First-principles data

r²SCAN+U run on (101̄4) Al3 Cr1 O6 surface (space group R3̄) finished: surface energy = 1.83 J/m²
r²SCAN+rVV10 run on (5 1 2̄) Mg1 Na2 Sc2 Te5 surface (space group C2/m) finished: surface energy = 0.39 J/m²